{"formula": "LiZrIrSi", "sg": "No. 216", "xc": "r²SCAN", "formation energy per atom [eV/atom]": -0.89}
{"formula": "Pt7Pd2", "sg": "No. 189", "xc": "GGA-PBEsol", "lowest zone-center optical phonon frequency (negative if imaginary) [1/cm]": -55.41}
{"formula": "Hf12Te3S", "sg": "No. 1", "case": "biaxial ε∥ = +2.4%, (001) plane", "xc": "r²SCAN", "DOS near EF (about ±0.4 eV) [states/eV per atom]": 0.615, "average in-plane stress (tensile positive) [GPa]": 5.034}
{"formula": "Au2CuIn", "sg": "No. 139", "xc": "GGA-PBEsol", "remark": "without LO-TO splitting", "ω_max(Γ) [1/cm]": 163}